Within rev-vdW-DF2, CdCrO2 (P4/mmm) (remark: not the ground state) is found to have a formation energy of -1.2 eV/atom.
In3SbSe3Te3 (Cm) was studied in GGA-PBE (remark: doubtful: it includes the strain energy of another functional's geometry), where its formation energy equals -0.3 eV/atom.
Within GGA-PBE, YCr6Ge5Si (Cmcm) is found to have a formation energy of -0.2 eV/atom.
magnesium aluminate (MgAl2O4) (Imma) was studied in LDA (remark: doubtful: it includes the strain energy of another functional's geometry), where its formation energy equals -3.3 eV/atom. In experiments on MgAl2O4 (spinel, Fd-3m), the formation enthalpy is -2300.3 kJ/mol (298 K, assessed for consistency with phase equilibria).